Calculated properties

r2SCAN+rVV10 run on oxygen dangling bond (two aluminum neighbors) with added hydrogen close to the interface of amorphous Al2O3 on single-layer MoS2, 2.1 Å into the amorphous Al2O3 from interface 2 (remark: one site in one model; shallow levels aren't counted; a lower structure may be missing) finished: q (stable for all E_F in the 1L-MoS2 gap) = 0.00 e
r2SCAN+rVV10 run on O dangling bond backed by a single Si near the interface of amorphous SiO2 deposited on monolayer MoS2, 1.5 Å into the amorphous SiO2 from interface 1 (remark: one site in one model; shallow levels aren't counted; a metastable neutral radical may be missing) finished: q (stable for all E_F in the 1L-MoS2 gap) = -1 e
r2SCAN+rVV10 run on an O vacancy near the interface of amorphous HfO2 on monolayer MoS2, 3.1 Å into the amorphous HfO2 from interface 1, at a site bonded to 3 Hf (remark: one site in one model; shallow levels aren't counted; a lower structure may be missing) finished: q (stable for all E_F in the 1L-MoS2 gap) = 2 e
HISS run on interstitial H near the interface of h-BN on monolayer MoS2, 0.5 Å into the h-BN from interface 1, bonded to 1 N at charge +1, bonded to 1 S at charge -1 (remark: one site in one model; shallow levels aren't counted) finished: q (stable for all E_F in the 1L-MoS2 gap) = 1 e